Simulation summary

| Compound | Space group | Case | Functional | Result |
|---|---|---|---|---|
| Al2PAs | R3m | - | mBEEF | volume 21.6 Å³ per atom |
| Cu2CrSiSe4 | Pmn2_1 | biaxial ε∥ = +3.6%, (100) plane | PBEsol | magnetic moment 0.50 μB per atom |